DFT results

Formula	Symmetry	Case	Theory	Remark	Formation energy with Fermi level in mid gap [eV]
Ba3ZnON2	P4/mmm, #123	promethium replacing barium (Pm_Ba), site 2h at 0.5 0.5 0.28, in the growth that favours it most	r2SCAN with HSE06 band edges	further charges may be stable	0.25
ScTaO4	Pnc2, #30	tungsten replacing tantalum (W_Ta), in the growth that favours it most	r2SCAN with HSE06 band edges	further charges may be stable	-0.75
Ba2LaNbO6	C2/m, #12	titanium replacing niobium (Ti_Nb), in the growth that favours it most	r2SCAN with HSE06 band edges	-	0.40
Sr3GeO5	P4/ncc, #130	aluminum replacing germanium (Al_Ge), in the growth that favours it most	r2SCAN with HSE06 band edges	further charges may be stable	-0.76